DFT results

| formula | space group | system | measured | method | remark | result |
|---|---|---|---|---|---|---|
| monoclinic Tl$_{2}$SrPbI$_{6}$ | #12 | -4.5% (001) biaxial strain, out-of-plane dimension fixed | - | r²SCAN | - | directional harmonic mean hole mass ⟨1/m$_{h}$*⟩⁻¹ 1.108 m_e; strain energy 26.11 meV/atom; average in-plane stress (σ$_{xx}$ + σ$_{yy}$)/2 (tensile > 0) -2.374 GPa |
| Mg3Cd3SeTe5 | P3m1 | - | - | GGA-PBEsol | - | directional harmonic mean hole mass ⟨1/m$_{h}$*⟩⁻¹ 0.288 m_e; Voigt–Reuss–Hill shear modulus 12.43 GPa; Hill Young's modulus E$_{H}$ 33.81 GPa; C$_{11}$ 57.76 GPa; C$_{12}$ 33.71 GPa |
| monoclinic HfSn$_{2}$N$_{4}$ | #6 | - | - | r²SCAN | - | directional harmonic mean hole mass ⟨1/m$_{h}$*⟩⁻¹ 1.562 m_e |
| PbHgTe2 | R3m | +2.4% biaxial strain in the (0001) plane | - | PBE+D3(BJ) | - | directional harmonic mean hole mass ⟨1/m$_{h}$*⟩⁻¹ 0.349 m_e; strain energy 6.433 meV/atom; average in-plane stress (σ$_{xx}$ + σ$_{yy}$)/2 (tensile > 0) 1.126 GPa |
| MgSO4 | Cmcm | - | - | LDA+U | doubtful | directional harmonic mean hole mass ⟨1/m$_{h}$*⟩⁻¹ 2.071 m_e |
| rhombohedral RbBe$_{2}$BO$_{3}$F$_{2}$ | #155 | [0001] axis strained uniaxially by -1% | - | DFT-LDA | - | directional harmonic mean hole mass ⟨1/m$_{h}$*⟩⁻¹ 2.538 m_e |
| monoclinic CdZn$_{5}$S$_{3}$Se$_{3}$ | #8 | - | - | GLLB-SC | - | directional harmonic mean hole mass ⟨1/m$_{h}$*⟩⁻¹ 0.437 m_e |
| cubic gallium(III) nitride | - | - | GaN (zincblende, wurtzite): hole mass = 0.6 m_e (300 K) | r2SCAN+D3(BJ) | - | directional harmonic mean hole mass ⟨1/m$_{h}$*⟩⁻¹ 0.365 m_e |